DFT results

PBEsol run on Na2 S4 Si1 Sr1 (P-421m, No. 113) finished: E_form = -1.2 eV atom⁻¹
r2SCAN run on S4 Ta3 (P63/m, No. 176) (remark: doubtful: it includes the strain energy of another functional's geometry) finished: E_form = -1.2 eV atom⁻¹
BLYP run on Ta3Al3C5 (P63/mmc) (remark: doubtful: it includes the strain energy of another functional's geometry) finished: E_form = -0.4 eV atom⁻¹
PBE run on Pb1 Si5 Sn2 (Pm, No. 6) finished: E_form = 0.2 eV atom⁻¹
PBE run on Ge1 O4 Sn1 (I41md, No. 109) finished: E_form = -1.6 eV atom⁻¹
LDA run on O5 V1 W1 (Amm2, No. 38) finished: E_form = -2.5 eV atom⁻¹
LDA run on C2 Fe1 Ni1 O6 (R-3, No. 148) (remark: not the ground state; doubtful: it includes the strain energy of another functional's geometry) finished: E_form = -1.4 eV atom⁻¹
PBE run on Bi2 S1 Te2, 2D sheet finished: E_form = -0.3 eV atom⁻¹